DFT results

ordered PbSe0.5Te0.5(11-20) surface (No. 166), 6.7-Å-thick slab; PET-OMat-S (machine-learned potential); surface energy per unit area 0.4 J/m^2
Mo1 P3 Ta1 W1(010) surface (No. 38), 6.5-Å-thick slab; PET-OMat-S (machine-learned potential); surface energy per unit area 2.2 J/m^2
Ni1 Ru1(110) surface (No. 123), 9.0-Å-thick slab; RPBE (remark: doubtful: it includes the strain energy of another functional's geometry); surface energy per unit area 2.4 J/m^2
Co1 Fe1 Ni1(100) surface (No. 107), 5.0-Å-thick slab; SevenNet-0 (machine-learned potential); surface energy per unit area 2.0 J/m^2